Crystal	Symmetry	Case	Theory	Remark	Result
NdAlBi2	C222_1	-	r2SCAN+rVV10	4f moments left out	net magnetization 0.00 μB/atom
Bi3NbO5	I4mm	-	r2SCAN+rVV10	-	maximum local magnetic moment 0.36 μB; μ_0M 0.00 T; abs(P(E_F)) 0.00 %; energy of the lowest non-ferromagnetic order relative to the ferromagnetic state -10 meV per magnetic atom
Fe2Al2Si3	P-1	-	DFT-r2SCAN	-	atomic volume 14.3 Å^3/atom
Cs3Mn3InAsF9	C222	-	DFT-r2SCAN	-	crystallographic density D_x 5.12 g/cm^3; energy above the convex hull of competing phases 79 meV per atom; cohesive energy 4.06 eV per atom
BaCdInBi2 (10-17)	R-3m	-	DFT-r2SCAN	-	surface formation energy 0.29 J/m^2
SnVO4	Cmmm	-	r2SCAN+U	-	net magnetization 0.17 μB/atom
strontium zirconate	C222_1	-	DD-r2SCANH with spin-orbit coupling	-	bandgap difference (lowest direct − fundamental, DD-r2SCANH) 0.00 eV
Hg3(SO4)S2	Cmc2_1	-	r2SCAN+rVV10	-	net magnetization 0.00 μB/atom
Fe13Si2 (1-10)	P-1	-	DFT-r2SCAN	-	surface formation energy 2.53 J/m^2
TaMn	Pm-3m	double counting: fixed, bands: pbesol, kelvin: 600	PBEsol+DMFT at 600 K with a fixed double counting, paramagnetic	-	PM-state E_gap (DMFT) 0.0 eV; m*/m_DFT from DMFT 1.17; DMFT electronic specific heat coefficient per formula unit 1.3 mJ/(mol K²); maximum persistent local magnetic moment along one axis in the paramagnetic state (DMFT) 0.06 μB; largest equal-time local moment along one axis in DMFT 1.75 μB
CaTcO3	Pnma	(121) surface	DFT-r2SCAN	-	surface formation energy 1.56 J/m^2
CsTl2Fe3O6	P2_1	-	r2SCAN+rVV10	-	atomic volume 18.5 Å^3/atom